When an O vacancy with added H and F near the interface of SiO2 on Si0.75Ge0.25(001) strained to Si (0.3 Å deep in Si0.75Ge0.25, measured from interface 1) is calculated with HSE06 (remark: one site in one model; shallow levels aren't counted), the stable charge from the valence band maximum to the conduction band minimum of Si0.75Ge0.25 is 0.00 e.